| crystal | space group | case | method | substitution energy [eV] |
|---|---|---|---|---|
| Nb7V | I4/mmm | Cr substituting for V, 1 in 4 | hybrid DFT (HSE06) | 1.23 |